Simulation summary

Cd₈SSe₃Te₄ in C2/m by GGA-PBEsol → mean distance from the Cd site to its 6 nearest neighbours 2.898 Å
MnCdTe₂ in C2/m by GGA-PBE → mean distance from the Cd site to its 6 nearest neighbours 3.077 Å